tetragonal Mn-Ni-Zn compound MnNi₆Zn [#123], neutral Ni antisite on the Mn site (Ni_Mn), 32-atom supercell, referenced to the pure elements by MACE-MPA-0 (machine-learned potential) => defect formation energy 0.67 eV
hexagonal yttrium rhodium silicide Y₂Rh₃Si [#194], neutral Rh antisite on the Y site (Rh_Y), 36-atom supercell, referenced to the pure elements by r²SCAN+SOC (remark: doubtful: it includes the strain energy of another functional's geometry) => defect formation energy 1.69 eV
triclinic Bi1 Sb5 Se6 Te3 [#1], neutral vacant Sb site (Va_Sb) (site 1 of 5), 30-atom supercell, referenced to the pure elements by PET-MAD-S 1.6+D3(BJ) (machine-learned potential) => defect formation energy 1.46 eV
monoclinic ordered Hf₀.₇₅Zr₀.₂₅S₀.₅Se₁.₅ [#8], neutral vacant Se site (Va_Se) (site 2 of 4), 36-atom supercell, referenced to the pure elements by rVV10 (remark: doubtful: it relaxed to a cell whose proportions differ from the given one's by over 8%) => defect formation energy 3.02 eV
cubic calcium palladium sulfide CaPd₃S₄ [#223], neutral vacant Pd site (Va_Pd), 32-atom supercell, referenced to the pure elements by r²SCAN => defect formation energy 2.61 eV
triclinic Hf2 S3 Se3 V1 [#1], neutral S antisite on the Hf site (S_Hf) (next to 4 S and 2 Se), 36-atom supercell, referenced to the pure elements by HSE06+D3(BJ) (remark: doubtful: it includes the strain energy of another functional's geometry) => defect formation energy 6.23 eV
rhombohedral La-Rh-Al compound La₂Rh₃Al [#166], neutral H interstitial defect (Hᵢ), 24-atom supercell, referenced to the pure elements by r²SCAN => defect formation energy -0.07 eV
tetragonal V-Fe-Co compound V₄Fe₃Co [#123], neutral vanadium antisite on the Co site, 32-atom supercell, referenced to the pure elements by PET-OMat-S (machine-learned potential) => defect formation energy -0.23 eV
tetragonal Fe-Co-Pd-Ni compound Fe₄CoPd₂Ni [#123], neutral vacant Fe site (Va_Fe), 32-atom supercell, referenced to the pure elements by r²SCAN+rVV10 (remark: doubtful: it includes the strain energy of another functional's geometry) => defect formation energy 1.63 eV
Ba5Al5P [P-6m2], neutral P vacancy, 44-atom cell, from the pure elements by r²SCAN => defect formation energy 2.87 eV
rhombohedral palladium selenide Pd₂Se₃ [#167], neutral Pd antisite on the Se site (Pd_Se), selenium-rich, 30 atoms/cell by GGA-PBEsol => defect formation energy 2.05 eV
thiospinel Sc₂MnS₄, neutral vacant S site (Va_S), 28-atom supercell, referenced to the pure elements by r²SCAN (remark: not the ground state) => defect formation energy 4.95 eV
rhombohedral ordered Mg₀.₅Zn₀.₅TiPd₂ [#166], neutral vacant Pd site (Va_Pd) (14-fold site), 32-atom supercell, referenced to the pure elements by GGA-PBEsol => defect formation energy 1.81 eV
TiSi3TaC5 [P3m1], neutral C vacancy (site 1 of 5), 40-atom cell, from the pure elements by r²SCAN+SOC => defect formation energy 1.31 eV
Al3PAsSb [P3m1], neutral P vacancy (site 2 of 2), 48-atom cell, from the pure elements by r²SCAN => defect formation energy 4.41 eV
tetragonal barium silver copper antimonide BaAgCuSb₂ [#129], neutral vacant Sb site (Va_Sb) (5-fold site), 30-atom supercell, referenced to the pure elements by r²SCAN => defect formation energy 2.31 eV
rhombohedral Ag-Al compound Ag₆Al [#148], neutral vacant Al site (Va_Al), aluminum-rich, 28 atoms/cell by MACE-MPA-0 (machine-learned potential) => defect formation energy 1.05 eV
monoclinic tin platinum sulfide SnPt₄S₁₀ [#12], neutral vacant S site (Va_S) (site 1 of 5), 30-atom supercell, referenced to the pure elements by r²SCAN+D3(BJ) => defect formation energy 2.39 eV
In2Ga3PSb4 [Cm], neutral In vacancy (site 1 of 2), 30-atom cell, from the pure elements by r²SCAN (remark: doubtful) => defect formation energy 1.90 eV
monoclinic Ge7 Si5 [#6], neutral vacant Ge site (Va_Ge) (site 6 of 7), silicon-rich, 24 atoms/cell by r²SCAN+SOC (remark: doubtful: it includes the strain energy of another functional's geometry) => defect formation energy 3.66 eV
monoclinic Ag1 B2 Ba2 O6 [#12], neutral vacant Ag site (Va_Ag), 66-atom supercell, referenced to the pure elements by r²SCAN => defect formation energy 1.02 eV
rhombohedral scandium zirconium selenide ScZr₄Se₈ [#166], neutral vacant Se site (Va_Se) (3-fold site), 26-atom supercell, referenced to the pure elements by PET-OMAD-S (machine-learned potential) => defect formation energy 3.35 eV
tetragonal Ba3 Cl1 In1 S4 [#140], neutral O interstitial defect (Oᵢ), 36-atom supercell, referenced to the pure elements by HSE => defect formation energy -0.72 eV
Mg2CdZn3S6 [Cm], neutral S vacancy (next to 4 Zn), 24-atom cell, from the pure elements by HSE => defect formation energy 4.13 eV